Calculated properties

Calculations on Ba4 O11 Sr2 Ta2 [I4/m] with hybrid DFT (HSE06) yield a total magnetic moment per atom of 0.0 Bohr magnetons per atom. Calculations on Chevrel phase CaMo6S8 with DFT (r2SCAN) yield a volume of 19 Å³/atom. Calculations on Ba1 Co4 Ge1 O7 [F-43m] with r2SCAN+U yield a volume of 12 Å³/atom. Calculations on La2Co2O3Se2 [I4/mmm] with DFT (r2SCAN) yield a ρ_calc of 6.56 g/cm^3. With hybrid DFT (HSE06), we obtain for Cd1 Na2 Sb2 Yb1 [Pmc21] a calculated Eg (direct) of 0.85 eV. Calculations on Ca1 Li2 Pb1 [Fm-3m] with DFT-PBE yield a volume of 22 Å³/atom. Calculations on Ir3 Mg1 Sn6 [I4/mmm] with DFT (r2SCAN) yield a ΔEf of -0.3 eV atom⁻¹. Calculations on Ba2YbWO6 [Fm-3m] with DFT (r2SCAN) yield a bulk modulus B0 of 137 GPa. Calculations on K2 Pt4 Si1 [I-4m2] with DFT (r2SCAN) yield a ΔEf of -0.3 eV atom⁻¹. With DFT (r2SCAN), we obtain for As1 Ca1 Li1 [P63/mmc] a volume of 21 Å³/atom. With GLLB-SC, we obtain for Ca1 O3 Sn1 [Pnma] a calculated Eg,dir − Eg (GLLB-SC) of 0.06 eV. Calculations on Sc3Hg4C [P21/m] with DFT (r2SCAN) yield a volume of 20 Å³/atom.